DFT results

Na1 O5 P1 Te1 (P-1, triclinic)
functional: r2SCAN-L
remark: doubtful
hole effective mass (harmonic mean over directions): 1.275 m₀

barium stannate (BaSnO3) (R-3, rhombohedral), (11-20)-oriented surface, film 11.4 angstroms in thickness
functional: DFT-r2SCAN
computed Eg: 3.14 eV
measured: bulk BaSnO3 (perovskite, Pm-3m): band gap 3.1 eV

Cd2 Hg1 S4 Zn1 (P1, triclinic), F_i (q = 0) center, periodic cell with 32 atoms
functional: DFT-r2SCAN
displacement d_max of the most displaced host atom: 0.268 Å

F5 K1 N2 O2 S1 (P21/m, monoclinic), P_S center, 1-in-4 replacement
functional: r2SCAN+D3(BJ)
length of lattice vector a: 5.137 Å
cell length b: 5.401 Å
lattice parameter c: 10.58 Å
average distance from the dopant site to its 6 nearest neighbors: 1.649 Å
per-atom volume change ΔV/V0: 1.199 %

β1-Cu3Al (Fm-3m), Sb substituting for Al, 1 in 8
functional: SG4
average DOS within approximately ±0.4 eV of the Fermi level: 0.272 states/eV per atom

Ga3 N2 Sc7 (Cmmm, orthorhombic), V_Sc (q = 0) center (site 1 of 4), periodic cell with 24 atoms
functional: DFT-PBEsol
average DOS within approximately ±0.4 eV of the Fermi level: 0.567 states/eV per atom

Ca3 Sr4 Zn2 (C2/m, monoclinic)
functional: DFT-r2SCAN
average DOS within approximately ±0.2 eV of the Fermi level: 1.102 states/eV per atom

Mn2CoZn, (110) film, about 8 Å thick, with Mg for the outermost Zn
functional: DFT-PBEsol
computed Eg: 0.00 eV

Al2 Ga1 P2 Sb1 (I-4m2, tetragonal), (1 0 0)-oriented surface, film 4.0 angstroms in thickness
functional: DFT (LDA)
VBM depth below vacuum: 5.06 eV

Ge3 Se4 (C2/m, monoclinic), (0 1 0)-oriented surface, film 5.6 angstroms in thickness
functional: r2SCAN+SOC
remark: doubtful: it includes the strain energy of another functional's geometry
surface energy γ: 0.37 J/m²

monoclinic zinc diphosphide
functional: DFT (LDA)
remark: doubtful: it includes the strain energy of another functional's geometry
formation enthalpy: -0.24 eV per atom
measured: ZnP2 (phase not stated): formation enthalpy -24.3 kcal/mol (298 K)

Mo3 Ta2 (R-3m, rhombohedral), (0001)-oriented surface, film 13.9 angstroms in thickness
functional: HSE12s
remark: doubtful: it includes the strain energy of another functional's geometry
surface energy γ: 3.93 J/m²

Bi1 Br6 Hg1 Rb1 (P312, trigonal), (11-20)-oriented surface, film 3.7 angstroms in thickness
functional: DFT-r2SCAN
surface energy γ: 0.14 J/m²

Br6 Hf1 Li2 (P-31m, trigonal), V_Li (q = 0) center, pure-element reservoirs, 27-atom supercell
functional: HSE06+D3(BJ)
remark: doubtful: it includes the strain energy of another functional's geometry
defect formation energy: 4.90 eV

Hf3 N8 Nb1 Zr3 (R-3m, rhombohedral), Pb_Zr center, 1-in-6 replacement
functional: rev-vdW-DF2
remark: doubtful: it includes the strain energy of another functional's geometry
substitution energy E_sub: 6.98 eV

Hf1 Nb2 Sn2 Zr1 (Fmm2, orthorhombic)
functional: PET-OMat-S (machine-learned potential)
volume per atom: 21.3 Å³/atom

VRhAs, (100) film, about 12 Å thick, with Bi for the outermost As
functional: DFT-r2SCAN
remark: doubtful
vacuum work function: 3.56 eV

Sc3Te4 (C2/m), (110) surface, 11.6 Å film
functional: MACE-MPA-0 (machine-learned potential)
surface energy γ: 0.51 J/m²

pyrite-type FeTe2 (Pa-3), (001) surface, 9.3 Å film
functional: HISS
computed Eg: 1.92 eV
measured: bulk FeTe2 (marcasite, Pnnm): band gap 0.92 eV (polycrystal, thermal gap, from data above 600 K)

Cu3 Pt4 Sn1 (I4/mmm, tetragonal), (1 0 0)-oriented surface, film 8.0 angstroms in thickness
functional: DFT-r2SCAN
mean nearest-neighbour distance: 2.617 Å
slab thickness between the outermost nuclei: 6.489 Å
minimum interatomic distance: 2.573 Å

Br1 O2 U1, isolated sheet
functional: DFT-HSE06
highest spin moment of any atom: 0.839 μB

Ga1 Ru2 Sc3 (P4/mmm, tetragonal)
functional: DFT-PBEsol
computed Eg: 0.00 eV

Hf2NbVN4 (Cm), (010) surface, 7.8 Å film
functional: DFT-HSE06
vacuum work function: 3.50 eV

Cu1 Ir1 Mg4 (I422, tetragonal)
functional: r2SCAN-L
average DOS within approximately ±0.4 eV of the Fermi level: 0.291 states/eV per atom